First-principles data

Calculations on the reaction SiH2(g) + Cl* → SiH2Cl* (insertion in a surface bond) at a surface Ge atom on Cl-terminated Ge(001)-(2×1) (2.56 nm² supercell) with rev-vdW-DF2//r2SCAN+rVV10 (remark: not checked against measurements; a structure isn't fully relaxed; other bonds change too) yield a reaction energy relative to the separated reactants of -3.09 eV.